PBE0-D3(BJ)//ωB97X-D3(BJ) predicts that dissociative ionization of gaseous MoOCl₂ into MoCl₂ + O⁺ + 2 e⁻ by electron impact (remark: not checked against measurements) has a 0 K thermochemical limit for the reaction of 20.27 eV.